DFT results

crystal  space group  case  method  result
Ca3Mn2Si4O14  C2/c  V_O⁰  r²SCAN+U  vacancy-induced Δμ_tot 2 μB
LiMgGaO3  Cmc21  -  r²SCAN+rVV10  V/N 11.0 A^3/atom